DFT results

Compound, Symmetry, Case, Method, Remark, Result
CuAlGaO4, Imma, -, DFT-r2SCAN, "doubtful: the cells may differ in a second way, such as a distortion that only some of them made, so their differences needn't come from the stated change", density of states within about 0.4 eV of the Fermi level 0.144 states/eV per atom; highest zone-centre vibration of the computed cell 724.5 cm⁻¹
tetragonal BiSbOS₂, "P4/nmm, tetragonal", (001)-plane biaxial strain: -3%, r2SCAN+D3(BJ), without LO-TO splitting, highest zone-center phonon 520 cm-1